amorphous Al2O3 on amorphous SiO2, O vacancy with added 2 H (charge +4; 2.0 Å into the amorphous Al2O3 from the interface; nearest its centre are O at 1.2 Å, H at 1.7 Å and Al at 1.8 Å) in a stack by PBEsol on HSE06 geometries (remark: atoms' shifts narrowly missed their lab check; one small model of the interface; includes a wider rearrangement of the stack; an unsure alignment; atoms move off their sites; the passivant doesn't stay bonded at the defect) => change in initial-state O 1s binding energy caused by the defect at one atom 1.2 Å from its centre 3.36 eV, change in initial-state Al 2p binding energy caused by the defect at one atom 1.8 Å from its centre 2.34 eV, change in initial-state O 1s binding energy caused by the defect at one atom 2.0 Å from its centre 3.29 eV, change in initial-state Al 2p binding energy caused by the defect at one atom 2.2 Å from its centre 2.80 eV, change in initial-state O 1s binding energy caused by the defect at one atom 2.4 Å from its centre 3.36 eV, change in initial-state O 1s binding energy caused by the defect at one atom 2.6 Å from its centre 3.33 eV
Hf0.5Zr0.5O2/SiO2 on a (001)-oriented silicon substrate, interstitial H (charge -1; 2.5 Å into the amorphous SiO2 from the SiO2/Hf0.5Zr0.5O2 interface nearest the channel's lower face; nearest its centre are H at 0.0 Å, Si at 1.5 Å and O at 2.3 Å) in a stack by PBEsol on HSE06 geometries (remark: atoms' shifts narrowly missed their lab check; one small model of the interface; atoms move off their sites) => change in initial-state O 1s binding energy caused by the defect at one atom 3.7 Å from its centre -0.34 eV, change in initial-state Zr 3d binding energy caused by the defect at one atom 3.8 Å from its centre -0.01 eV, change in initial-state Si 2p binding energy caused by the defect at one atom 3.8 Å from its centre -0.21 eV
non-crystalline HfO2 on top of a single WSe2 monolayer, O vacancy (charge 0; 6.4 Å into the amorphous HfO2 from the interface; nearest its centre are Hf at 2.0 Å, Hf at 2.0 Å and Hf at 2.0 Å) in a stack by PBEsol on HSE06+D3(BJ) geometries (remark: atoms' shifts narrowly missed their lab check; one small model of the interface) => initial-state contribution to the defect-induced O 1s binding-energy shift ΔEB of an individual atom 2.8 Å from the defect center (algebraically higher of 2 distinct shifts at that distance) 0.05 eV, defect-induced O 1s core-level binding energy shift (initial-state approximation, mean of 2 atoms at 3.1 Å from the defect centre) 0.01 eV, change in initial-state Hf 4f binding energy caused by the defect at one atom 3.2 Å from its centre -0.04 eV, change in initial-state O 1s binding energy caused by the defect at one atom 3.2 Å from its centre 0.00 eV, change in initial-state O 1s binding energy caused by the defect at one atom 3.3 Å from its centre -0.06 eV, change in initial-state O 1s binding energy caused by the defect at one atom 3.4 Å from its centre -0.11 eV
orthorhombic-phase (100) Hf0.5Zr0.5O2 on top of a-SiO2, O vacancy with 2 Al in place of Zr and Hf beside it (charge -2; 0.8 Å into the orthorhombic Hf0.5Zr0.5O2 from the interface; nearest its centre are Al at 1.9 Å, O at 1.9 Å and Al at 2.2 Å) in a stack by PBEsol on HSE06 geometries (remark: atoms' shifts narrowly missed their lab check; one small model of the interface; the alloy is an ordered stand-in; includes a wider rearrangement of the stack; atoms move off their sites) => change in initial-state O 1s binding energy caused by the defect at one atom 2.9 Å from its centre -0.27 eV, change in initial-state O 1s binding energy caused by the defect at one atom 3.1 Å from its centre -0.28 eV, change in initial-state Si 2p binding energy caused by the defect at one atom 3.2 Å from its centre -0.45 eV, change in initial-state O 1s binding energy caused by the defect at one atom 3.5 Å from its centre -0.25 eV, defect-induced initial-state O 1s binding-energy shift for one atom 3.6 Å from the defect center (lower-valued of 2 site types at that distance) -0.85 eV, initial-state contribution to the defect-induced O 1s binding-energy shift ΔEB of an individual atom 3.6 Å from the defect center (algebraically higher of 2 distinct shifts at that distance) 0.00 eV
a-Al2O3 on (-201)-oriented β-Ga2O3, interstitial H (charge -1; 1.1 Å into the amorphous Al2O3 from the interface; nearest its centre are H at 0.0 Å, Ga at 1.6 Å and Al at 2.3 Å) in a stack by PBEsol on HSE06 geometries (remark: atoms' shifts narrowly missed their lab check; one small model of the interface; the glass has partly ordered) => defect-induced initial-state O 1s binding-energy shift for one atom 3.4 Å from the defect center (lower-valued of 2 site types at that distance) -0.54 eV, initial-state contribution to the defect-induced O 1s binding-energy shift ΔEB of an individual atom 3.4 Å from the defect center (algebraically higher of 2 distinct shifts at that distance) -0.34 eV, change in initial-state Al 2p binding energy caused by the defect at one atom 3.4 Å from its centre -0.22 eV, change in initial-state Ga 2p binding energy caused by the defect at one atom 3.5 Å from its centre -0.54 eV
SiO2 on Si(001), Si dangling bond (backed by three Si, a model of the Pb1 centre) with added O (charge 0; spin moment 1 μB; 0.6 Å into the Si from the interface; nearest its centre are O at 0.8 Å, Si at 0.8 Å and Si at 2.3 Å) in a stack by PBEsol on HSE06 geometries (remark: atoms' shifts narrowly missed their lab check; one small model of the interface; the defect has rebonded away from its first site) => change in initial-state O 1s binding energy caused by the defect at one atom 3.9 Å from its centre 0.06 eV, change in initial-state Si 2p binding energy caused by the defect at one atom 4.0 Å from its centre 0.05 eV, change in initial-state O 1s binding energy caused by the defect at one atom 4.1 Å from its centre 0.00 eV, change in initial-state O 1s binding energy caused by the defect at one atom 4.2 Å from its centre -0.03 eV, change in initial-state Si 2p binding energy caused by the defect at one atom 4.3 Å from its centre -0.03 eV
SiO2 on Si0.5Ge0.5(001) strained to Si, O vacancy (charge 0; 2.2 Å into the amorphous SiO2 from the interface; nearest its centre are Si at 1.3 Å, Si at 1.4 Å and O at 2.3 Å) in a stack by PBEsol on HSE06 geometries (remark: atoms' shifts narrowly missed their lab check; one small model of the interface; the alloy is an ordered stand-in) => change in initial-state O 1s binding energy caused by the defect at one atom 3.3 Å from its centre 0.04 eV, change in initial-state O 1s binding energy caused by the defect at one atom 3.5 Å from its centre 0.04 eV, defect-induced Si 2p core-level binding energy shift (initial-state approximation, mean of 2 atoms at 3.7 Å from the defect centre) 0.01 eV, change in initial-state O 1s binding energy caused by the defect at one atom 3.8 Å from its centre -0.01 eV, defect-induced initial-state Si 2p binding-energy shift for one atom 3.9 Å from the defect center (lower-valued of 2 site types at that distance) 0.01 eV, initial-state contribution to the defect-induced Si 2p binding-energy shift ΔEB of an individual atom 3.9 Å from the defect center (algebraically higher of 2 distinct shifts at that distance) 0.16 eV
a-La2O3/a-HfO2 stack, O vacancy (charge +2; 3.5 Å into the amorphous La2O3 from the interface; nearest its centre are O at 2.2 Å, O at 2.4 Å and La at 2.6 Å) in a stack by PBEsol on HSE06 geometries (remark: atoms' shifts narrowly missed their lab check; one small model of the interface; includes a wider rearrangement of the stack) => change in initial-state O 1s binding energy caused by the defect at one atom 2.2 Å from its centre 0.26 eV, change in initial-state O 1s binding energy caused by the defect at one atom 2.4 Å from its centre 0.12 eV, defect-induced initial-state La 3d binding-energy shift for one atom 2.6 Å from the defect center (lower-valued of 2 site types at that distance) 0.04 eV, initial-state contribution to the defect-induced La 3d binding-energy shift ΔEB of an individual atom 2.6 Å from the defect center (algebraically higher of 2 distinct shifts at that distance) 0.26 eV, change in initial-state La 3d binding energy caused by the defect at one atom 2.8 Å from its centre 0.19 eV, change in initial-state La 3d binding energy caused by the defect at one atom 3.0 Å from its centre 0.20 eV